Calculated properties

We ran RPBE on rescaled rev-vdW-DF2 geometries on one iridium atom incorporated on the cobalt sublattice of CoSi at 0.9 Å below the Co/Si-terminated (100) face (remark: the same calculation in rev-vdW-DF2 missed its lab check on pure metals) and found that its seg. energy (ref. like site at depth 4.3 Å, negative favors this site) is -0.49 eV.